Computed values

Formula; Case; Method; Remark; ε∞,⊥; High-frequency dielectric constant parallel to the c axis
scandium-doped wurtzite AlN (41.7% of cation sites); (0001) film, in-plane biaxial strain +3%, a single quasi-random Al28Sc20N48 configuration; r²SCAN+rVV10; this method missed its lab check; 5.25; 5.66
wurtzite Al0.75Sc0.25N with C on 4.17% of the anion sites and O on 4.17% of the anion sites; stress-free, one quasi-random Al36Sc12C2N44O2 cell; r²SCAN; the same calculation in r2SCAN+rVV10 missed its lab check; 4.81; 5.19
wurtzite GaN with Zn on 16.7% of the cation sites and Si on 16.7% of the cation sites; stress-free, one quasi-random Ga32Zn8Si8N48 cell; DFT-LDA; the same calculation in r2SCAN+rVV10 missed its lab check; 5.61; 5.81
magnesium- and silicon-codoped wurtzite Al0.67Sc0.33N, with 4.17% and 4.17% of cation sites occupied, respectively; cell and ions relaxed to zero stress, single Al28Sc16Si2Mg2N48 SQS cell; r²SCAN+rVV10; this method missed its lab check; 4.97; 5.21
boron-doped wurtzite Al0.75Sc0.25N (8.33% of cation sites); (0001) film, in-plane biaxial strain 0%, a single quasi-random Al32Sc12B4N48 configuration; r²SCAN; the same calculation in r2SCAN+rVV10 missed its lab check; 4.87; 5.07
beryllium- and tin-codoped wurtzite GaN, with 16.7% and 16.7% of cation sites occupied, respectively; cell and ions relaxed to zero stress, single Ga32Be8Sn8N48 SQS cell; DFT-LDA; the same calculation in r2SCAN+rVV10 missed its lab check; 6.15; 6.38
wurtzite Al0.67Sc0.33N with Be on 2.08% of the cation sites and O on 2.08% of the anion sites; stress-free, one quasi-random Al31Sc16BeN47O cell; HSE; the same calculation in r2SCAN+rVV10 missed its lab check; 4.70; 4.92
Be/O co-substituted wurtzite Al0.75Sc0.25N (2.08% of cation sites Be, 2.08% of anion sites O); cell and ions relaxed to zero stress, single Al35Sc12BeN47O SQS cell; r²SCAN; the same calculation in r2SCAN+rVV10 missed its lab check; 4.73; 4.96
boron-doped wurtzite Al0.67Sc0.33N (8.33% of cation sites); (0001) film, in-plane biaxial strain -1%, a single quasi-random Al28Sc16B4N48 configuration; r²SCAN; the same calculation in r2SCAN+rVV10 missed its lab check; 5.08; 5.29
beryllium- and germanium-codoped wurtzite AlN, with 4.17% and 4.17% of cation sites occupied, respectively; cell and ions relaxed to zero stress, single Al44Be2Ge2N48 SQS cell; r²SCAN; the same calculation in r2SCAN+rVV10 missed its lab check; 4.24; 4.43
lanthanum-doped wurtzite Al0.67Sc0.33N (16.7% of cation sites); (0001) film, in-plane biaxial strain +1%, a single quasi-random Al24Sc16La8N48 configuration; r²SCAN; the same calculation in r2SCAN+rVV10 missed its lab check; 5.79; 5.93
w-Al0.75Sc0.25N with 6.25% O on the anion sublattice and 2.08% compensating vacancies on the cation sublattice; (0001) film, in-plane biaxial strain -2%, a single quasi-random Al35Sc12N45O3 configuration; r²SCAN; the same calculation in r2SCAN+rVV10 missed its lab check; 4.62; 4.78
yttrium-doped wurtzite Al0.83Sc0.17N (12.5% of cation sites); cell and ions relaxed to zero stress, single Al34Sc8Y6N48 SQS cell; HSE; the same calculation in r2SCAN+rVV10 missed its lab check; 4.73; 4.93
lanthanum-doped wurtzite Al0.67Sc0.33N (8.33% of cation sites); (0001) film, in-plane biaxial strain +2%, a single quasi-random Al28Sc16La4N48 configuration; GGA-PBEsol; the same calculation in r2SCAN+rVV10 missed its lab check; 6.00; 6.24
wurtzite AlN with Be on 16.7% of the cation sites and Zr on 16.7% of the cation sites; stress-free, one quasi-random Al32Be8Zr8N48 cell; r²SCAN+rVV10; this method missed its lab check; 5.06; 5.25
scandium-doped wurtzite AlN (33.3% of cation sites); (0001) film, in-plane biaxial strain -1%, a single quasi-random Al32Sc16N48 configuration; DFT-LDA; the same calculation in r2SCAN+rVV10 missed its lab check; 5.34; 5.62